Crystal & System & Method & Remark & ¹⁷O NMR quadrupolar coupling parameter C_Q [MHz] \\
\hline
low-density a-InGaZnO4 model with ρ = 5.24 g·cm⁻³ & O atom (bonded to 1 In, 1 Ga and 1 Zn; 3.12 Å from the defect) at interstitial H (charge -1; as H on metal; nearest metals Ga at 1.6 Å, Ga at 2.5 Å, In at 2.7 Å, Ga at 3.2 Å and Ga at 3.8 Å) & HSE06 on r2SCAN geometries & such values missed their lab check; a learned potential made the glass; usually not the lowest form at this charge & 4.67 \\